Calculated properties

Calculations on O2 adsorbed on amorphous HfO2 (F: 6.7 nm⁻²) (coverage 0.84 per nm², intact) with r²SCAN+rVV10 (remark: one small patch, and a learned potential made the glass; the surface is metastable, as it has a lower form) yield a shortest O(adsorbate)-Hf(surface) bond length of 2.79 angstrom and a largest O-O bond length change upon adsorption of -0.001 angstrom.